First-principles data

At the ωB97X-D3(BJ) level, the gas-phase oxygen transfer WO2Cl2 + CO → WOCl2 + CO2 shows an activation entropy at 298 K and 1 bar relative to the separated reactants on the singlet surface of -149.9 J/(mol K) and a ZPE contribution to ΔH‡ relative to the separated reactants on the singlet surface of 5.6 kJ/mol.
According to ωB97X-D3(BJ), gas-phase ligand exchange between MoF6 and Zn(C2H5)2 to form Mo(C2H5)F5 and Zn(C2H5)F has an activation entropy at 298 K and 1 bar relative to the separated reactants on the singlet surface of -180.1 J/(mol K) and a ZPE contribution to ΔH‡ relative to the separated reactants on the singlet surface of 5.4 kJ/mol.
At the ωB97X-D3(BJ) level, the gas-phase oxidative addition of HCl to Rh(CH2CHCH2)(CO)2 to form RhH(CH2CHCH2)Cl(CO)2 shows an activation entropy at 298 K and 1 bar relative to the separated reactants on the singlet surface of -144.3 J/(mol K) and a ZPE contribution to ΔH‡ relative to the separated reactants on the singlet surface of 2.8 kJ/mol.
According to ωB97X-D3(BJ), the gas-phase insertion Pt(MeCp)(CH3)3 + SiH2 → Pt(SiH2CH3)(MeCp)(CH3)2 has an activation entropy at 298 K and 1 bar relative to the separated reactants on the singlet surface of -184.6 J/(mol K) and a ZPE contribution to ΔH‡ relative to the separated reactants on the singlet surface of 13.6 kJ/mol.